Calculated properties

According to rigid-ion Morse (force field), zinc-blende nickel oxide (#216) has a bulk elastic modulus of 143 GPa. In experiments on NiO (Fm-3m), the bulk modulus is 205 GPa.